Simulation summary

When the reaction Mo(CO)6* → Mo(CO)5* + CO* on Si-terminated tetragonal MoSi2(112) precovered with 2.4 Cl per nm² (slab cell with a surface area of 1.65 nm²) is calculated with r2SCAN+rVV10//rev-vdW-DF2 (remark: this method puts whole depositions too far uphill), the energy of reaction with all species adsorbed separately is -0.77 eV. We ran r2SCAN+rVV10//rev-vdW-DF2 on the reaction Ru(dmbd)(CO)2* → Ru(CO)2* + dmbd* on Ru(0001) (dmbd: 2,3-dimethylbutadiene) (remark: this method puts whole depositions too far uphill) and found that its energy of reaction with all species adsorbed separately is -0.37 eV. When the reaction MoCp(CO)3* → MoCp(CO)2* + CO* on Mo(110) is calculated with rev-vdW-DF2 (remark: this method puts whole depositions too far uphill), the energy of reaction with all species adsorbed separately is 0.14 eV. When the elementary step *OH → *H + *O on the Si-terminated tetragonal WSi2(112) surface is calculated with RPBE//rev-vdW-DF2 (remark: not checked against measurements; the surface itself rearranges), the energy of reaction with all species adsorbed separately is 0.07 eV. When the reaction CH2CHC* → CHCHC* + H* on Si-terminated ZrSi2(021) (axes c < a < b) is calculated with optB88-vdW//rev-vdW-DF2 (remark: not checked against measurements), the energy of reaction with all species adsorbed separately is -0.51 eV. We ran r2SCAN+rVV10 on the etch step XeF2(g) → F (on 3 Co) + XeF (on 2 Co) (XeF2 breaking its Xe-F bond) on bare Co(0001) surface (0.84 nm² slab cell) (remark: not checked against measurements) and found that its reaction energy referenced to the separated reactants is -2.93 eV. When the reaction OH* + aniline → NHPh* + H2O on α-cristobalite SiO2(101) with 4.9 single silanols per nm² (1.63 nm² cell) is calculated with optB88-vdW//r2SCAN+rVV10 (remark: not checked against measurements), the adsorbed-product state energy with respect to the isolated reactants is -0.06 eV, the reaction energy from the separated reactants to the separated products is 0.55 eV, the annealed-surface reaction energy, separated reactants to separated products is 0.07 eV and the by-product desorption energy is 0.62 eV. We ran RPBE//rev-vdW-DF2 on the surface step cyclo[CCH2CHCHCHCHCH2CH]* → cyclo[CCH2CHCHCHCHCHCH]* + H* on the Al-terminated θ-CuAl2(001) surface (remark: not checked against measurements) and found that its energy of reaction with all species adsorbed separately is 0.47 eV. When the etch step (*N)2SiF2 + HF(g) + NH3(g) → (*N)SiF3 + *NH + NH3(g) (HF breaking the Si-N back bond, with NH3 as the proton's relay; once the site has reacted with 1 HF; the site also has a dative bond to *NH2) on β-Si3N4(0001) with 6.0 OH and 6.0 NH per nm² (1.50 nm² cell) is calculated with RPBE//r2SCAN+rVV10 (remark: not checked against measurements; other bonds change too; the surface is metastable, as it has a lower form), the energy of the separated products relative to the separated reactants for the best site found is -1.78 eV. We ran rev-vdW-DF2 on the elementary step AlCl3* + * → AlCl2* + Cl* on W(110) (remark: this method puts whole depositions too far uphill; a pose with a barely broken bond is lower) and found that its energy of reaction with all species adsorbed separately is -0.33 eV. When the reaction TiCl4* + Si* → TiCl3* + SiCl* on Si-terminated C49-TiSi2(021) (axes a < c < b) is calculated with RPBE//rev-vdW-DF2 (remark: this method puts whole depositions too far uphill; the surface itself rearranges), the energy of reaction with all species adsorbed separately is -0.39 eV. When the reaction CCHCH2CHC* → CCHCHCHC* + H* on Ir(111) is calculated with optB88-vdW//rev-vdW-DF2 (remark: not checked against measurements), the energy of reaction with all species adsorbed separately is 0.09 eV. We ran rev-vdW-DF2//r2SCAN+rVV10 on the reaction P (adatom) + Si (top layer) → P (top layer) + Si (adatom) (an adatom's exchange into the top layer) on clean Si(001)-2×1, strained by +3.0% in its plane (2.51 nm² cell) (remark: not checked against measurements; a bare dimer is flat rather than buckled in some state; its electronic state is in doubt; on this stretched face a flat dimer may be lower) and found that its energy of the products relative to the reactants is -0.22 eV. We ran RPBE//rev-vdW-DF2 on the reaction Co(tmeda)Cl2* → Co(CH3N(CH3)CH2CHN(CH3)CH3)Cl2* + H* on Al/Co-terminated CoAl(110) (tmeda: tetramethylethylenediamine) (remark: this method puts whole depositions too far uphill; may include the slab's own magnetism) and found that its energy of reaction with all species adsorbed separately is -0.23 eV. When the splitting of the cyclic adsorbate CH2CH2CHCHCH into adsorbed CpH and one hydrogen adatom on the aluminum-terminated (100) facet of RuAl is calculated with r2SCAN+rVV10//rev-vdW-DF2 (remark: not checked against measurements), the energy of reaction with all species adsorbed separately is 0.32 eV. When the reaction Si-O + H2O → Si-OH + H-O of one molecule with one Si-O bond in amorphous SiOCN with 11% H (modelled as Si40O40N18C10H14) (at one 1.65 Å bond picked for a low transition state, with the attacked Si bonded to 2 O and 2 N, and the leaving O to 2 Si at an angle of 134° to the bond) is calculated with r2SCAN on r2SCAN+rVV10 geometries (remark: the same calculation in r2SCAN+rVV10 missed its lab check on reaction energies; the glass is a bond-switching model), the product-state energy with the free molecule plus empty glass as the zero of energy (negative = more stable) is -0.73 eV.